According to r²SCAN+rVV10, SiTe2 (P2_1/c) (at 300 K) has an ω at 50% κph accumulation (100 nm grains) of 32 cm^-1 and an ω at 90% κph accumulation (100 nm grains) of 138 cm^-1.
At the r²SCAN+rVV10 level, ScBr3 (R-3) (at 300 K) shows an ω at 50% κph accumulation (100 nm grains) of 41 cm^-1 and an ω at 90% κph accumulation (100 nm grains) of 114 cm^-1.
At the r²SCAN level, Li3Y(BO3)2 (P2_1/c) (at 300 K) shows an ω at 50% κph accumulation (100 nm grains) of 74 cm^-1 and an ω at 90% κph accumulation (100 nm grains) of 190 cm^-1.
At the r²SCAN+rVV10 level, Si(SO4)2 (C2/m) (at 300 K) shows an ω at 50% κph accumulation (100 nm grains) of 135 cm^-1 and an ω at 90% κph accumulation (100 nm grains) of 294 cm^-1.